Calculated properties

compound & symmetry & method & CIELAB lightness & CIELAB red-green coordinate a* & yellowness (b*) & C*_ab \\
\hline
BaMg2GeSi & I4mm, No. 107 & r2SCAN & 74 & 1 & -1 & 2 \\